Formula, Space group, System, Theory, Remark, Result, observed
SmTi4N6, C2/m, "double counting: following, bands: r2scan, kelvin: 600, wavelength: 633", r2SCAN+DMFT at 600 K with a U on the anions, 4f levels left out, E_g from paramagnetic DMFT optics 0.0 eV; 633 nm optical reflectivity within DMFT 23 %; DMFT-calculated linear absorption coefficient for 633 nm light 6.6 per μm; optical spectral weight ratio SW_DMFT/SW_band (0.5 eV cutoff) 93 %; solar absorptivity of the planar metal surface from dynamical mean-field theory 70 %; DMFT-calculated visible light transmission (VLT) through a 10 nm metal layer 60.6 %, -
Ti3VN4, Pm-3m, "double counting: fixed, bands: r2scan, kelvin: 600, wavelength: 5000", r2SCAN+DMFT at 600 K with no U on the anions and a fixed double counting, -, E_g from paramagnetic DMFT optics 0.0 eV; 5000 nm optical reflectivity within DMFT 94 %; DMFT-calculated linear absorption coefficient for 5000 nm light 52.0 per μm; optical spectral weight ratio SW_DMFT/SW_band (0.5 eV cutoff) 70 %; solar absorptivity of the planar metal surface from dynamical mean-field theory 35.3 %; DMFT-calculated visible light transmission (VLT) through a 10 nm metal layer 57 %, -
Magnéli phase V4O7, -, "double counting: fixed, bands: r2scan, kelvin: 600, wavelength: 633", r2SCAN+DMFT at 600 K with no U on the anions and a fixed double counting, "as a metal, which may be false", E_g from paramagnetic DMFT optics 0.0 eV; 633 nm optical reflectivity within DMFT 14 %; DMFT-calculated linear absorption coefficient for 633 nm light 14.4 per μm; optical spectral weight ratio SW_DMFT/SW_band (0.5 eV cutoff) 44 %; solar absorptivity of the planar metal surface from dynamical mean-field theory 69 %; DMFT-calculated visible light transmission (VLT) through a 10 nm metal layer 77 %, V4O7 (P-1): band gap = 0.15 eV
YCo, Pm-3m, -, r2SCAN+DMFT at 600 K with a fixed double counting, -, E_g from paramagnetic DMFT optics 0.0 eV; 5000 nm optical reflectivity within DMFT 88 %; solar absorptance α_s of a planar surface (DMFT) 42.4 %, -